the study of a defect (r2SCAN, against HSE06's band edges) gives the neon interstitial in Ge2SiO6 [P4_2/mnm, no. 136] a defect formation energy at mid-gap under the most favorable growth conditions of 5.77 eV and an interstitial formation energy at mid-gap (elemental reference) of 5.77 eV.

the study of a defect (r2SCAN, against HSE06's band edges) predicts that Cr on Mg's site in Mg3Zn2O5 [C2/m] has a defect formation energy at mid-gap under the most favorable growth conditions of -0.21 eV.

the study of a defect (r2SCAN+rVV10, against HSE06's band edges, with one trapped carrier's self-interaction removed) predicts that S on Cl's site in LaTeCl [Pnma] has a defect formation energy at mid-gap under the most favorable growth conditions of 0.19 eV.

the study of a defect (r2SCAN+rVV10, against HSE06's band edges) gives arsenic-site germanium in LiBeB5As [C2/m, no. 12] a defect formation energy at mid-gap under the most favorable growth conditions of 0.15 eV.

the study of a defect (r2SCAN+rVV10, against HSE06's band edges, with one trapped carrier's self-interaction removed) gives Li on Be's site in ZnBe3Se4 [Pmn21] a defect formation energy at mid-gap under the most favorable growth conditions of -0.33 eV.

the study of a defect (r2SCAN, against HSE06's band edges) predicts that interstitial H in BeSiAs2 [P21] has a defect formation energy at mid-gap under the most favorable growth conditions of 1.95 eV.

the study of a defect (r2SCAN+rVV10, against HSE06's band edges) gives the hydrogen interstitial in In6Al6SbAs11 [P222_1, no. 17] a defect formation energy at mid-gap under the most favorable growth conditions of 1.79 eV.

the study of a defect (r2SCAN, against HSE06's band edges) predicts that the hydrogen interstitial in LiAlC [F-43m, no. 216] has a defect formation energy at mid-gap under the most favorable growth conditions of 1.38 eV.